DFT results

Formula, Space group, Case, Theory, Remark, Result
ZrGeSSe3, Cmc21, "nanosheet, thickness 1 layer", HSE03, -, conduction band minimum below the vacuum level 3.92 eV
(100) Al3In2Sb5 surface, I-4m2, t_film = 8.9 Å, LDA, doubtful: it includes the strain energy of another functional's geometry, surface energy per unit area 0.62 J m-2